Computed values

WC predicts that YLuN2 (P-3m1) (-1.2% biaxial strain in the (0001) plane) has a volume of 13 Å³ per atom. PBEsol predicts that Ba2HfO4 (I4/mmm, no. 139) (biaxial ε∥ = +0.5%, (110) plane) has a lowest optical phonon at the zone centre (negative if imaginary) of 79.37 cm⁻¹, a mean electronic relative permittivity of 4.439 and a long-wavelength refractive index (mean over directions) of 2.107. HSE06 predicts that Pd4Ag2Hg (Immm, no. 71) has a density of states within about 0.2 eV of the Fermi level of 0.252 states/eV per atom. PBEsol+DMFT gives Zn4MnSe4Te (I-4, no. 82) a largest lasting moment of a d shell in the paramagnet of 4.792 μB and a largest instantaneous moment of a d shell of 4.814 μB. rSCAN predicts that RhAl2 (Fm-3m) has a density of states within about 0.2 eV of the Fermi level of 0.457 states/eV per atom and a mean Fermi velocity of 8.386 10⁵ m/s. PBEsol gives Ce2NOCl (P2/m, no. 10) a density of states within about 0.4 eV of the Fermi level of 2.408 states/eV per atom, a spin polarisation near the Fermi level of 72.80 %, a largest spin moment on one atom of 0.769 μB and an energy relative to the P3m1 order with 100% unlike pairs of 0.001 meV/atom. v2-sregTM gives ZrSnSe2Te2 (P-3m1, no. 164) (biaxial ε∥ = +3%, (0001) plane) a density of states within about 0.2 eV of the Fermi level of 0.210 states/eV per atom. PBEsol predicts that RbCuAlF6 (P312, no. 149) has a reflectance at 589 nm of 4.208 %, a refractive index at 589 nm of 1.516, an extinction coefficient at 589 nm of 0.000, a refractive index at 193 nm of 1.488 and an extinction coefficient at 193 nm of 0.019.